Simulation summary

Formula	Symmetry	Theory	Atomic volume [Å³ per atom]
HgCd4S2Te3	R3m, no. 160	r2SCAN	31.2
AuAsSe4	C2/c, no. 15	PBEsol	26.4